Calculated properties

When Hf₃O₈ (space group Cmmm) is calculated with PBE (remark: doubtful), the mean density of states in a window of roughly ±0.4 eV centred on EF is 1.138 states/eV per atom. When an As-on-Ge substitution (site 3 of 4) in SiGe (space group Pmm2) (1 in 12) is calculated with PBE, the calculated width of the largest electronic gap close to EF is 0.453 eV and the calculated energy of the lowest unoccupied state relative to the highest occupied state is 0.000 eV. As measured, Si0.5Ge0.5 (alloy, amorphous) has an optical gap of 1.43 eV (film, hydrogenated a-Si,Ge:H, about 50 at.% Ge, magnetron sputtered, Tauc plot). When the (010) surface of Al5InN6 (space group C2/m) (13.3 Å film) is calculated with PBE, the ionization potential is 4.49 eV. When the (001) surface of Na4SnS4 (space group P-421c) (3.5 Å film) is calculated with SevenNet-l3i5+D3(BJ) (machine-learned potential), the γ_surf is 0.49 J m⁻². When MoSTe (space group P3̄m1) is calculated with PBE+D3(BJ), the a-axis lattice constant is 3.319 Å, the c-axis length is 12.94 Å, the ρ is 6.880 g/cm^3, the ⟨dNN⟩ is 2.515 Å and the average spacing between neighboring layers is 6.468 Å. We ran vdW-DF-C09 on the (11-20) surface of CdSnP2 (space group R3m) (4.2 Å film) (remark: doubtful: it includes the strain energy of another functional's geometry) and found that its γ_surf is 0.63 J m⁻². We ran optB88-vdW on GaIn₃Se₄ (space group Pm) (remark: doubtful: the gap is so narrow that the bands may be crossed or inverted) and found that its calculated band gap is 0.08 eV. When the (112̄0) WZrC₂ surface (space group P6̄m2) (9.3 Å film) is calculated with PBEsol, the ⟨dNN⟩ is 2.134 Å, the slab thickness between the outermost nuclei is 7.965 Å and the shortest interatomic contact is 2.023 Å. We ran PBE+D3(BJ) on CaSn2CuO4 (space group P4mm) (remark: doubtful) and found that its mean density of states in a window of roughly ±0.4 eV centred on EF is 0.245 states/eV per atom. When a neutral Sn vacancy in SnCu₂Ag (space group Cmcm) (32-atom cell) is calculated with PBEsol, the mean density of states in a window of roughly ±0.4 eV centred on EF is 0.281 states/eV per atom. We ran PBEsol on Sn₄SSe₂Te (space group Pmmm) and found that its ρ is 6.153 g/cm^3, its ⟨dNN⟩ is 2.936 Å, its a-axis lattice constant is 4.217 Å, its lattice parameter b is 6.023 Å, its c-axis length is 8.420 Å and its average distance from Sn to its 6 nearest neighbors is 2.992 Å. We ran HSE06 on AlIn₄P₃Sb₂ (space group Cm) and found that its calculated Eg (direct) is 0.601 eV. When a neutral Sn-on-Ge antisite (next to 1 Si and 3 Sn) in Sn2GeSi (space group P3m1) (32-atom cell, from the pure elements) is calculated with PET-OMat-S (machine-learned potential), the formation energy E_f is 0.27 eV. We ran PBE on a Sc-on-Zr substitution in TiZrSi₄ (space group F222) (1 in 6) and found that its mean density of states in a window of roughly ±0.4 eV centred on EF is 0.390 states/eV per atom. We ran PBEsol on Cd₄SeS₂Te (space group Pmm2) and found that its atomic volume is 27.6 Å^3/atom. We ran PBE+D3(BJ) on Ni substituting for Zn in Ta2ZnS4 (space group P-3m1) (1 in 4) and found that its energy of substitution is -0.40 eV.